With r²SCAN+U, we obtain for Be$_6$Fe$_2$O$_9$ (space group Cm) a shear modulus of 63 GPa and an E-modulus of 170 GPa.